First-principles data

r2SCAN meta-GGA gives Pb on the Ga site in wurtzite GaN [No. 186] (charge state -1) a displacement of Pb from the lattice site of 0.16 Å.